First-principles data

At the r2SCANh level, orthorhombic ScLaSe3 (space group No. 62) shows an enthalpy of formation of -2.21 eV atom⁻¹.
At the DFT-r2SCAN level, orthorhombic Pb3Pd5Ba (space group No. 63) shows an enthalpy of formation of -0.42 eV atom⁻¹.
According to DFT-r2SCAN, monoclinic Ti3Na2O6 (space group No. 12) has an enthalpy of formation of -2.90 eV atom⁻¹.
According to DFT-r2SCAN, LuMn6GaGe5 (space group P-6m2) has a calculated energy gap of 0.00 eV.